InGaPAs (P3m1); PBEsol; calculated smallest direct gap: 0.261 eV
monoclinic Ti3Zr2HfN6 (C2/m); PET-OMat-S (machine-learned potential); volume: 10.8 Å³/atom
SrMnCoP2 (I-4m2); HSE06; formation energy: -0.41 eV/atom
monoclinic SrBaGe4P4 (P2/m); r2SCAN (remark: doubtful: it includes the strain energy of another functional's geometry); energy of mixing from SrGe2P2 and BaGe2P2 in the R-3m structure: 3.037 meV/atom